{"compound": "wz-Al0.75Sc0.25N alloyed with As at an anion fraction of 2.08%", "system": "zero external stress, random alloy modelled by one Al36Sc12N47As SQS", "method": "r²SCAN", "remark": "the same calculation in r2SCAN+rVV10 missed its lab check", "ε_xx^∞ (x ⊥ c)": 4.89, "high-frequency relative permittivity ε_∞ along c": 5.17}